DFT results

Rh₃Te₂ [Cmcm], structure optimized with r2SCAN, axes chosen so that b > c > a by LAK + Boltzmann transport with a constant mean free path (remark: not checked against measurements) => three-axis-averaged transverse orbital Δρ/ρ(0) at Bℓ = 100 T nm (ℓ the mean free path) 3.0 %, three-axis-averaged transverse orbital Δρ/ρ(0) at Bℓ = 1000 T nm (ℓ the mean free path) 51 %, longitudinal orbital MR ratio [ρ(B) − ρ(0)]/ρ(0) at Bℓ = 100 T nm, three-axis mean 1.7 %, longitudinal orbital MR ratio [ρ(B) − ρ(0)]/ρ(0) at Bℓ = 1000 T nm, three-axis mean 24 %